First-principles data

crystal, method, remark, result
bilayer with PbFI on top of BiClTe, r2SCAN+rVV10 with HSE06 band edges, this method failed a lab check: barrier for holes, ΔE_v (bottom layer relative to the top layer) 1.025 eV
"crystalline Pt3Hf on amorphous HfSiO4, with 7 O/nm² at the interface", r2SCAN with HSE06 band edges, a learned potential made the glass; doubtful, hole barrier height 3.116 eV
Zr6FeAl2/AlN(000-1) stack, r2SCAN with HSE06 band edges, this method failed its lab check, electron barrier height 1.84 eV; hole barrier height 3.77 eV
film of LaZn(100) on CaO(100), r2SCAN+rVV10 with HSE06 band edges, this method failed a lab check: a barrier's change between two metals on one substrate, electron barrier height 1.68 eV; hole barrier height 3.63 eV
Mg(10-10) on top of As2Te3(100), r2SCAN+rVV10, -, minimum interfacial distance 2.58 Å; interface dipole potential step ΔV -0.69 eV
Ni2Ge/Si(001) stack, r²SCAN, -, specific interfacial energy 0.50 J/m^2
"interface of In0.625Al0.375As0.375P0.625 with InP, pseudomorphic on InP(110)", HSE06 + SOC, -, ΔE_c (second layer relative to the first layer) -0.247 eV; ΔE_v (first layer relative to the second layer) 0.062 eV; calculated band gap of the first layer 1.569 eV; calculated band gap of the second layer 1.384 eV
Cd(0001)/FeB-structured TiSi(110) interface, r2SCAN+rVV10, -, W_sep 1.34 J/m^2; metal–substrate work of adhesion W_a (not exceeding 2σ_metal) 0.92 J/m^2; θ_c 0 deg; metal–substrate distance 1.98 Å
Ir(111)/rock salt-structured NaF(110) interface, r2SCAN+rVV10, this method failed a lab check: a work of adhesion's change between two substrates, W_sep 0.56 J/m^2; metal–substrate work of adhesion W_a (not exceeding 2σ_metal) 0.56 J/m^2; θ_c 144 deg
LaYO3(001) on top of BiSe2(100), r2SCAN+rVV10, -, W_sep 1.09 J/m^2; minimum interfacial distance 2.14 Å; interface dipole potential step ΔV -1.66 eV
bilayer PdTeSe, r2SCAN+rVV10, -, out-of-plane interlayer force constant per unit area 143.5 GPa/nm; interlayer shear force constant per unit area 49.7 GPa/nm; interlayer gap between outermost atomic planes 2.385 Å
P6/mmm YCu5(10-10) on I41/amd TiO2(101), r2SCAN+rVV10 with HSE06 band edges, this method failed a lab check: a barrier's change between two metals on one substrate, electron barrier height 0.06 eV; hole barrier height 3.53 eV
F-43m GaAs(110) on P63/mmc WS2(0001), r2SCAN+rVV10 with HSE06 band edges, -, ΔE_v (film relative to the substrate) 0.27 eV; ΔE_c (film relative to the substrate) 0.08 eV
film of amorphous YO0.91N0.39 on GaN, r²SCAN, a learned potential made the glass, insulator density 4.781 g/cm^3; insulator's high-frequency relative permittivity ε_∞ 4.551
"ScSi/Si(001) stack, with interfacial Sn", r²SCAN, -, specific interfacial energy 1.08 J/m^2
P-4m2 CdZnTe2(100) [zincblende (110)] on P-4m2 InGaSb2(100) [zincblende (110)], r2SCAN+rVV10, -, W_sep 0.98 J/m^2; minimum distance across the interface 2.61 Å; interfacial dipole shift 0.08 eV